Compound	Space group	Method	Volume [Å³ per atom]
Ba3Pd4	Immm	r2SCAN meta-GGA	28.6
Bi3 In1 O6	R-3	r²SCAN+rVV10	16.2
Al54 Co12 La5	P6/mmm	r2SCAN meta-GGA	17.3
Nb2 O12 Sr7	R-3	MS2	15.5
C9 Ca2 Ta8	R-3m	r2SCAN meta-GGA	12.6
TlCa15ScSi7O32	Pm	PBE0	13.8
CaCoAlO4	Pnma	r2SCAN meta-GGA	9.4
Mg2PtAl	P63/mmc	r2SCAN meta-GGA	17.7
Cu2 Si1 Te4 Zn1	Pmn21	r2SCAN meta-GGA	26.6
Fr3SbTe3	R3m	r²SCAN+D4	49.1
C2 In3 Ta3	P-3m1	r2SCAN meta-GGA	16.9
Ir1 Ni2 Pt1	P4/mmm	r2SCAN meta-GGA	12.8